* C6H6GaIO2 in P-1: rVV10 G_Hill 4.99 GPa, E_Hill 13.14 GPa, Poisson's ratio (Voigt–Reuss–Hill average) 0.318
* SrPdGe3 in I4mm: PET-OMAD-S (machine-learned potential) G_Hill 26.76 GPa, E_Hill 71.78 GPa, elastic stiffness coefficient c11 103.8 GPa, elastic stiffness coefficient c12 62.83 GPa, elastic stiffness coefficient c13 61.09 GPa, elastic stiffness coefficient c33 101.2 GPa
* TaCo in Pnma: PET-OMat-S (machine-learned potential) G_Hill 75.72 GPa, E_Hill 204.1 GPa, Poisson's ratio (Voigt–Reuss–Hill average) 0.347, polycrystalline longitudinal sound velocity 4.833 km/s, polycrystalline shear wave velocity 2.337 km/s, Debye temperature (elastic) 321.7 K
* Cd3SbBr3 in Pm-3m: PET-OMat-S (machine-learned potential) G_Hill 16.37 GPa, E_Hill 42.46 GPa, elastic stiffness coefficient c11 66.94 GPa, elastic stiffness coefficient c12 18.77 GPa, elastic stiffness coefficient c44 12.59 GPa, Poisson's ratio (Voigt–Reuss–Hill average) 0.297
* CaLaZn in I4mm: MACE-MPA-0 (machine-learned potential) G_Hill 18.72 GPa, E_Hill 46.43 GPa, elastic stiffness coefficient c11 53.12 GPa, elastic stiffness coefficient c12 16.36 GPa, elastic stiffness coefficient c13 19.96 GPa, elastic stiffness coefficient c33 49.20 GPa
* Hg2GeSiP4 in I-4: PET-OMat-S (machine-learned potential) G_Hill 37.30 GPa, E_Hill 94.88 GPa, elastic stiffness coefficient c11 106.5 GPa, elastic stiffness coefficient c12 50.61 GPa, elastic stiffness coefficient c13 54.00 GPa, elastic stiffness coefficient c33 93.96 GPa
* Sr2TeCl2 in P-3m1: r²SCAN+D3(BJ) G_Hill 18.32 GPa, E_Hill 47.31 GPa, elastic stiffness coefficient c11 57.83 GPa, elastic stiffness coefficient c12 27.49 GPa, elastic stiffness coefficient c13 29.31 GPa
* Zr4N3O in Cmmm: SevenNet-l3i5 (machine-learned potential) G_Hill 95.79 GPa, E_Hill 252.6 GPa, Poisson's ratio (Voigt–Reuss–Hill average) 0.319, polycrystalline longitudinal sound velocity 7.098 km/s, polycrystalline shear wave velocity 3.663 km/s, Debye temperature (elastic) 529.0 K
* YAgCuPb in F-43m: PET-OMat-S (machine-learned potential) G_Hill 15.73 GPa, E_Hill 43.87 GPa, elastic stiffness coefficient c11 76.66 GPa, elastic stiffness coefficient c12 66.00 GPa, elastic stiffness coefficient c44 31.19 GPa, Poisson's ratio (Voigt–Reuss–Hill average) 0.395
* RuAgP in F-43m: PET-OMat-S (machine-learned potential) G_Hill 37.77 GPa, E_Hill 104.6 GPa, elastic stiffness coefficient c11 246.4 GPa, elastic stiffness coefficient c12 104.8 GPa, elastic stiffness coefficient c44 24.10 GPa, Poisson's ratio (Voigt–Reuss–Hill average) 0.385
* BeMg3TeS3 in Amm2: PET-OMAD-S+D3(BJ) (machine-learned potential) G_Hill 18.58 GPa, E_Hill 50.40 GPa, Poisson's ratio (Voigt–Reuss–Hill average) 0.356, polycrystalline longitudinal sound velocity 5.350 km/s, polycrystalline shear wave velocity 2.527 km/s, Debye temperature (elastic) 303.0 K
* In8As7Sb in P-4m2: DFT (PBEsol) G_Hill 24.90 GPa, E_Hill 64.69 GPa, elastic stiffness coefficient c11 91.71 GPa, elastic stiffness coefficient c12 26.67 GPa, elastic stiffness coefficient c13 42.82 GPa, elastic stiffness coefficient c33 75.01 GPa
* CsNa2Au3Sb2 in R-3m: WC G_Hill 13.90 GPa, E_Hill 35.52 GPa, elastic stiffness coefficient c11 45.24 GPa, elastic stiffness coefficient c12 23.32 GPa, elastic stiffness coefficient c13 19.31 GPa
* Na2TiN2 in P-3m1, on the lattice of Cu2TiN2: DFT (PBEsol) (remark: doubtful: the result may have an error that comes from the set-up or the analysis) G_Hill 56.53 GPa, E_Hill 146.0 GPa, elastic stiffness coefficient c11 393.7 GPa, elastic stiffness coefficient c12 171.1 GPa, elastic stiffness coefficient c13 118.9 GPa, elastic stiffness coefficient c33 69.16 GPa
* Ti4GaAlN2 in P-6m2: PET-OMat-S (machine-learned potential) G_Hill 104.6 GPa, E_Hill 253.4 GPa, elastic stiffness coefficient c11 270.6 GPa, elastic stiffness coefficient c12 70.76 GPa, elastic stiffness coefficient c13 88.90 GPa, elastic stiffness coefficient c33 276.7 GPa
* Ni5Al6 in Immm: PET-OMat-S (machine-learned potential) G_Hill 70.99 GPa, E_Hill 182.4 GPa, Poisson's ratio (Voigt–Reuss–Hill average) 0.285, polycrystalline longitudinal sound velocity 6.628 km/s, polycrystalline shear wave velocity 3.635 km/s, Debye temperature (elastic) 515.9 K